Q: What does HSE give for Ga<sub>3</sub>AuSc<sub>2</sub> (space group P3m1, #156) (remark: doubtful: it includes the strain energy of another functional's geometry)?
A: The ΔH<sub>f</sub> is -0.74 eV per atom.

Q: What does GGA-PBEsol give for a (001) slab of Ni<sub>2</sub>CoSe<sub>4</sub> (space group C2/m, #12) (5.3-Å-thick slab)?
A: The surface energy is 0.82 J/m².

Q: What does r²SCAN give for Zn<sub>2</sub>AgZr (space group P4/mmm, #123)?
A: The a-axis lattice constant is 3.110 Å and the c is 6.987 Å.

Task: estimate the r²SCAN result for Ge at the Al position in AlCu<sub>2</sub>Ni (space group P4/mmm, #123) (sublattice concentration 1/8).
Answer: density of states within about 0.4 eV of the Fermi energy 0.417 states/eV per atom

Task: estimate the r²SCAN result for LaSrO<sub>4</sub> (space group C2/m, #12).
Answer: B<sub>0</sub> 77 GPa

Q: What does GGA-PBEsol give for Cu<sub>5</sub>Ag<sub>2</sub>Ni (space group R3m, #160)?
A: The density of states within about 0.4 eV of the Fermi energy is 0.487 states/eV per atom, the spin polarization P close to the Fermi level is -12.78 % and the maximum local spin moment is 0.236 Bohr magnetons.

Task: estimate the rVV10 result for a (100) slab of PtTe<sub>5</sub> (space group P2/m, #10) (5.1-Å-thick slab).
Answer: density of states within about 0.2 eV of the Fermi energy 0.557 states/eV per atom

Q: What does HSE give for a (100) slab of Pd<sub>5</sub>Te (space group Cmmm, #65) (8.1-Å-thick slab)?
A: The workfunction is 4.88 eV.

Q: What does DFT-LDA give for a sheet of BSe (space group Fmm2, #42) (N = 4 layers)?
A: The EA is 3.46 eV.

Task: estimate the HSEsol result for Ni<sub>2</sub>Mg (space group Fd-3m, #227).
Answer: density of states within about 0.4 eV of the Fermi energy 0.601 states/eV per atom

Task: estimate the r²SCAN result for a neutral Al vacancy (next to 8 Al and 4 Ti) in Al<sub>4</sub>MoTi (space group I-4m2, #119) (48-atom host supercell, chemical potentials taken from the elemental phases).
Answer: E<sub>f</sub> 1.84 eV

Q: What does r²SCAN+rVV10 give for a (100) slab of MoV<sub>5</sub> (space group C2/m, #12) (11.0-Å-thick slab)?
A: The density of states within about 0.2 eV of the Fermi energy is 1.385 states/eV per atom.

Q: What does r²SCAN give for Se at the P position in a sheet of CaPS<sub>3</sub> (sublattice concentration 1/6) (remark: doubtful: the cell's symmetry or starting geometry may have kept it from a lower structure)?
A: The E<sub>vac</sub> − E<sub>VBM</sub> is 6.19 eV.

Q: What does GGA-PBEsol give for Cs3ClBr2 (space group P-3m1)?
A: The elastic constant C<sub>33</sub> is 17.56 GPa, the elastic constant C<sub>44</sub> is 10.00 GPa, the Hill-averaged Poisson ratio is 0.304, the polycrystalline P-wave velocity is 2.395 km/s, the transverse sound velocity v<sub>t</sub> of the polycrystalline aggregate is 1.271 km/s and the Θ<sub>D</sub> (elastic) is 119.3 K.

Q: What does r²SCAN give for Sn at the Sb position (site 1 of 3) in Zn<sub>3</sub>AgBa<sub>2</sub>Sb<sub>4</sub> (space group C222, #21) (sublattice concentration 1/12)?
A: The substitution energy E<sub>sub</sub> is 0.23 eV.

Q: What does HSE12s give for Ru2NiCuAl4 (space group I4mm)?
A: The calculated energy gap is 0.00 eV.

Task: estimate the GGA-PBEsol result for NiPtCoFe (space group R3m, #160).
Answer: a-axis lattice constant 2.603 Å, c 24.77 Å, mass density 12.63 g/cm^3, average distance from each atom to its closest neighbor 2.486 Å and shortest interatomic distance d<sub>min</sub> 2.429 Å

Task: estimate the PET-OMAD-S+D3(BJ) (machine-learned potential) result for Ba8Pd4Te3S (space group C2/m).
Answer: G<sub>Hill</sub> 16.82 GPa, Young's modulus (Voigt–Reuss–Hill average) 43.46 GPa, Γ-point frequency of the computational cell's topmost phonon branch 150.5 cm-1, E<sub>mix</sub> (ref. Ba<sub>2</sub>PdS and Ba<sub>2</sub>PdTe, both Imma) 27.49 meV atom⁻¹, Hill-averaged Poisson ratio 0.292 and polycrystalline P-wave velocity 3.149 km/s

Task: estimate the optB88-vdW result for a neutral Pt-on-Ag antisite in AgPtZr<sub>4</sub> (space group P4/mmm, #123) (24-atom host supercell, chemical potentials taken from the elemental phases) (remark: doubtful: it includes the strain energy of another functional's geometry).
Answer: E<sub>f</sub> -1.79 eV

Q: What does SG4 give for Pb substituting for Sb in ZrRuSb (space group F-43m) (1 in 8)?
A: The density of states within about 0.4 eV of the Fermi energy is 1.095 states/eV per atom.

Q: What does TASK give for a neutral Mo-on-Ta antisite (site 2 of 3) in MoTa<sub>3</sub>S<sub>7</sub>Se (space group R3m, #160) (supercell of 36 atoms)?
A: The density of states within about 0.4 eV of the Fermi energy is 0.445 states/eV per atom.

Q: What does HISS give for a neutral Mo-on-Te antisite (site 4 of 4) in Mo<sub>3</sub>TiTe<sub>8</sub> (space group Pmm2, #25) (supercell of 24 atoms)?
A: The density of states within about 0.4 eV of the Fermi energy is 0.272 states/eV per atom.

Task: estimate the HSE03 result for Al<sub>2</sub>ScY (space group P4/mmm, #123) (remark: doubtful: it includes the strain energy of another functional's geometry).
Answer: E<sub>mix</sub> (ref. YAl and ScAl, both Pm-3m) 35.66 meV atom⁻¹

Q: What does r²SCAN give for Hg<sub>2</sub>Au<sub>3</sub>AgO<sub>8</sub> (space group P-1, #2)?
A: The hole effective mass (harmonic mean over directions) is 2.564 m_0 and the E<sub>mix</sub> (ref. Ag<sub>2</sub>HgO<sub>4</sub> and Au<sub>2</sub>HgO<sub>4</sub>, both I41/a) is -3.831 meV atom⁻¹.

Q: What does GGA-PBEsol give for Ni<sub>12</sub>Zr<sub>2</sub>Si<sub>7</sub> (space group P-3, #147)?
A: The density of states within about 0.4 eV of the Fermi energy is 0.530 states/eV per atom.

Q: What does GGA-PBEsol give for GaNiPt (space group P-1, #2)?
A: The mean atomic volume is 13.1 Å³ per atom.

Task: estimate the HSE12 result for a (100) film of GaInPd<sub>2</sub>Ca (thickness ≈ 9 Å, indices referred to the ordered cell).
Answer: density of states within about 0.2 eV of the Fermi energy 0.375 states/eV per atom

Q: What does r²SCAN+rVV10 give for Cl at the Te position (site 2 of 2) in Zn<sub>5</sub>STe<sub>4</sub> (space group Cm, #8) (sublattice concentration 1/12) (remark: doubtful)?
A: The substitution energy E<sub>sub</sub> is 0.77 eV.

Q: What does r²SCAN+rVV10 give for a sheet of TaHfSe (space group P4/nmm, #129) (N = 2 layers)?
A: The density of states within about 0.2 eV of the Fermi energy is 0.567 states/eV per atom.

Q: What does WC give for a (11-20) slab of AlRbPH (space group P6<sub>3</sub>mc, #186) (7.9-Å-thick slab)?
A: The calculated minimum direct band gap is 1.775 eV.

Q: What does DFT-LDA give for Na at the Rb position in RbCs<sub>3</sub>Br<sub>4</sub> (space group I4/mmm, #139) (sublattice concentration 1/5) (remark: doubtful: it includes the strain energy of another functional's geometry)?
A: The substitution energy E<sub>sub</sub> is 0.82 eV.

Task: estimate the AM05 result for Pb at the Ni position in L12 FeNi<sub>3</sub> (sublattice concentration 1/24).
Answer: density of states within about 0.4 eV of the Fermi energy 0.980 states/eV per atom, spin polarization P close to the Fermi level -62.90 % and maximum local spin moment 2.862 Bohr magnetons